formula & symmetry & case & method & result \\
\hline
triclinic InAsS$_{3}$Se & P1, No. 1 & - & rSCAN & hole conductivity effective mass (directional harmonic mean) 0.955 m0 \\
monoclinic Lu$_{2}$ScAlO$_{6}$ & C2/m, No. 12 & - & WC & hole conductivity effective mass (directional harmonic mean) 1.188 m0 \\
trigonal LaTiNbO$_{6}$ & P$\bar{3}$1c, No. 163 & - & MS2 & hole conductivity effective mass (directional harmonic mean) 0.938 m0 \\
TlNbOBr4 & C2 & +0.8% biaxial strain in the (010) plane & rev-vdW-DF2 & hole conductivity effective mass (directional harmonic mean) 0.574 m0; total energy per atom referenced to zero strain 0.283 meV/atom; half-trace of the in-plane stress tensor (compression negative) 0.286 GPa \\